Calculated properties

crystal	system	theory	remark	E_a (from the adsorbed state) [eV]
α-cristobalite SiO2(101) with 4.9 single silanols per nm²	etch step (*O)3SiBr + HF(g) → (*O)3SiF + HBr(g) (HF replacing Br), 1.63 nm² cell	r2SCAN+rVV10	this method missed its lab check on barriers	1.64